Calculated properties

CuC₄N₂H₄Cl₂ (#12), isolated sheet, 2 monolayers
functional: HSE06+D3
net moment: 0.08 μB per atom

CeNi₂P₂(100) (#139), 7.8 Å slab
functional: PBEsol
net moment: 0.08 μB per atom

Co₂Pt(100) (#62), 10.3 Å slab
functional: HSE06
remark: doubtful: the cells may be in different spin or electronic states, so their differences needn't come from the stated change
net moment: 1.55 μB per atom

Mg₂MnPd₃(101̄0) (#164), 3.8 Å slab
functional: r2SCAN
remark: not the ground state
net moment: 0.84 μB per atom

CaCrO₃, slab cut parallel to the (001) plane, approximately 8 Å thick, with S on the outermost O sites
functional: PBEsol
net moment: 0.53 μB per atom

Ga2V2O7 (C2/m)
functional: SCAN+rVV10
net moment: 0.18 μB per atom

D019 MoCo₃(0001) (#194), 8.1 Å slab
functional: PBEsol
net moment: 0.33 μB per atom

YCr₂O₆(112̄0) (#162), 9.8 Å slab
functional: r2SCAN
net moment: 0.33 μB per atom

EuS₂ (#71)
functional: PBEsol
net moment: 2.00 μB per atom

MnFe2Ni3 (P4/nmm), (100) surface, 7.0 Å film
functional: HSE06
net moment: 2.09 μB per atom

CrWN₂(112̄0) (#160), 4.3 Å slab
functional: r2SCAN
remark: not the ground state
net moment: 0.90 μB per atom

U₂N₂Te (#139)
functional: HISS
net moment: 0.80 μB per atom

Ru₄Co₃Ir₅ (#5)
functional: r2SCAN
net moment: 0.37 μB per atom

HfMnIr2 (Fm-3m), (110) surface, 8.9 Å film
functional: HSE06
net moment: 1.19 μB per atom

MnGaAl (#38)
functional: AM05
net moment: 0.40 μB per atom

Ti₂FeIr₂PdZnGa (#24)
functional: r2SCAN
net moment: 0.06 μB per atom

Tl₂CrF₆(101̄1) (#164), 10.4 Å slab
functional: PBEsol
net moment: 0.22 μB per atom

NiAsO₄ (#109)
functional: PBEsol+SOC
net moment: 0.16 μB per atom

FeIr₂Pt (#119)
functional: HSE06
net moment: 0.99 μB per atom

IrPt₇Ni₂ (#8)
functional: SOGGA
net moment: 0.22 μB per atom

RhPt2Zn (R-3m)
functional: PBEsol
net moment: 0.12 μB per atom

Ti₃VRh₄ (#139)
functional: r2SCAN
net moment: 0.33 μB per atom

Co3Pd (Pm-3m)
functional: PBEsol+SOC
net moment: 1.39 μB per atom

monoclinic VTe₂ (#12), isolated sheet, 2 monolayers
functional: rVV10
remark: doubtful
net moment: 0.02 μB per atom